Simulation summary

TPSS run on Sn₂TiS₂Se₄ (space group P3̄m1, #164), biaxially strained by +3% in the (0001) plane finished: computed direct band gap = 0.237 eV
PET-MAD-S 1.6 (machine-learned potential) run on InGa₅P₆ (space group R3, #146) finished: mean atomic volume = 21 A^3/atom